SrCo2Ge2 in I4/mmm
functional: PBEsol
atomic volume: 17 A^3/atom

MgHg3Te4 in I-42m
functional: LDA
remark: doubtful: the gap is so narrow that the bands may be crossed or inverted
calculated Eg: 0.1 eV